{"formula": "tetragonal SrCa2Ga", "sg": "P4/mmm, #123", "xc": "PET-OMat-S (machine-learned potential)", "formation energy [eV per atom]": -0.22}
{"formula": "monoclinic Y2AlGaO6", "sg": "P21/c, #14", "xc": "r²SCAN", "formation energy [eV per atom]": -3.32}
{"formula": "orthorhombic SnGe9", "sg": "Imm2, #44", "xc": "PET-OMAD-S (machine-learned potential)", "formation energy [eV per atom]": 0.02}
{"formula": "orthorhombic ZnCdI4", "sg": "P2221, #17", "xc": "r2SCAN+D3(BJ)-ATM", "remark": "doubtful: it includes the strain energy of another functional's geometry", "formation energy [eV per atom]": -0.93}
{"formula": "cubic Ta6AgSn", "sg": "Pm-3, #200", "xc": "GGA-PBEsol", "formation energy [eV per atom]": 0.10}
{"formula": "monoclinic In4Se5S", "sg": "Cm, #8", "xc": "PET-MAD-S 1.6+D3(BJ) (machine-learned potential)", "formation energy [eV per atom]": -0.70}
{"formula": "monoclinic YAlO3", "sg": "P21/m, #11", "xc": "TPSS", "remark": "doubtful: it includes the strain energy of another functional's geometry", "formation energy [eV per atom]": -3.38, "measured": "YAlO3 (perovskite, Pnma): formation enthalpy = -3.7589 eV/atom (298 K)"}
{"formula": "rhombohedral Y2In2GaN5", "sg": "R-3m, #166", "xc": "PET-OMAD-S (machine-learned potential)", "formation energy [eV per atom]": -0.69}